Computed values

crystal, symmetry, system, method, remark, surface energy σ [J m-2], experimental value
ZrTi₂N₃(0 0 1) surface, Immm, 9.2 Å thick film, PET-OMAD-S (machine-learned potential), -, 3.19, -
FeCo₂Pt(0 1 0) surface, C2/m, 7.7 Å thick film, DFT-r2SCAN, doubtful: it includes the strain energy of another functional's geometry, 2.22, -
PdNiSi₂(1 1 0) surface, Pmm2, 11.4 Å thick film, DFT-PBEsol, -, 1.00, -
ZrSiN₂F₂(0 1 0) surface, Fdd2, 9.8 Å thick film, SevenNet-l3i5 (machine-learned potential), -, 0.85, -
TiSi, Cmmm, "(100) surface, 9.1 Å film", WC, -, 1.85, -
Ti₂SnN₃Br(1 1 0) surface, P4/mmm, 8.6 Å thick film, DFT-PBEsol, -, -0.17, -
cubic aluminium nitride(1 1 0) surface, F4̄3m, 6.2 Å thick film, MACE-MPA-0+D3(BJ) (machine-learned potential), -, 2.62, -
C₂Si(112̄0) surface, P3m1, 7.3 Å thick film, PET-MAD-S 1.6 (machine-learned potential), -, 2.35, -
MgGeO3, C2/m, "(100) surface, 16.0 Å film", DFT-PBEsol, -, 0.92, -
Hg2SeTe, P3m1, "(11-20) surface, 8.9 Å film", DFT-PBEsol, doubtful: it includes the strain energy of another functional's geometry, 0.12, -
B1 scandium(III) nitride(1 1 0) surface, -, 12.8 Å thick film, DFT-PBE, -, 2.63, -
MgPbSSe, R3m, "(11-20) surface, 8.1 Å film", DFT-PBE, -, 0.30, -
Li3Ga2AlO6, C2/m, "(100) surface, 12.9 Å film", DFT-PBE, doubtful: it includes the strain energy of another functional's geometry, 1.64, -
PbSnSSe, R3m, "(11-20) surface, 4.2 Å film", DFT (LDA), doubtful: it includes the strain energy of another functional's geometry, 0.31, -
wurtzite lithium chloride(112̄0) surface, -, 7.9 Å thick film, PET-MAD-S 1.6 (machine-learned potential), -, 0.24, -
bcc elemental iron(0 0 1) surface, Im3̄m, 5.7 Å thick film, DFT-PBE, -, 2.54, "Fe (δ, Im-3m): mean surface energy = 1.91 J/m² (at melting point, in argon, zero creep)"
CoCu3, R-3m, "(11-20) surface, 5.0 Å film", DFT-PBEsol, -, 2.14, -
tin antimonide (SnSb), P4/mmm, "(1 0 0) surface, 15.5 Å thick film", PW91, doubtful: it includes the strain energy of another functional's geometry, 0.34, -
ordered InP₀.₅Sb₀.₅(112̄0) surface, R3m, 6.7 Å thick film, PET-OMAD-S (machine-learned potential), -, 0.49, -
B2 AlFe(1 1 0) surface, -, 4.0 Å thick film, DFT (LDA), doubtful: it includes the strain energy of another functional's geometry, 2.37, -
PtPdGeSi(0 1 0) surface, Pmc2₁, 12.2 Å thick film, DFT-r2SCAN, -, 1.61, -
Cu₂NiSn(1 0 0) surface, Pmn2₁, 8.5 Å thick film, MACE-MPA-0 (machine-learned potential), -, 0.95, -
tungsten mononitride (WN), P6₃mc, "(101̄0) surface, 10.0 Å thick film", MACE-MPA-0 (machine-learned potential), -, 1.82, -
ordered W₀.₆Mo₀.₄(1 0 0) surface, C2/m, 13.0 Å thick film, PET-OMat-S (machine-learned potential), -, 3.40, -
Ru3Ga4, C2/m, "(001) surface, 14.3 Å film", DFT-r2SCAN, doubtful: it includes the strain energy of another functional's geometry, 1.49, -
C54 titanium digermanide(1 0 0) surface, Fddd, 5.0 Å thick film, PBE+rVV10L, doubtful: it includes the strain energy of another functional's geometry, 1.65, -
BaSrPt₂Sb₆(1 1 0) surface, Amm2, 10.6 Å thick film, DFT-r2SCAN, doubtful: it includes the strain energy of another functional's geometry, 0.29, -
rock salt scandium monosulphide(1 1 0) surface, Fm3̄m, 7.3 Å thick film, DFT-PBEsol, -, 1.15, -
aluminium monoxycarbide (Al₂CO), P6̄m2, "(112̄0) surface, 6.9 Å thick film", MACE-MPA-0 (machine-learned potential), -, 1.28, -
Ta₂Nb₃WC₆(1 0 0) surface, C2/m, 4.7 Å thick film, DFT-r2SCAN, doubtful: it includes the strain energy of another functional's geometry, 3.26, -
Y2ScAlN4, R-3m, "(11-20) surface, 4.9 Å film", DFT-PBE, -, 2.27, -
Zn₄SSe₂Te(112̄0) surface, P3m1, 6.1 Å thick film, DFT-PBE, -, 0.23, -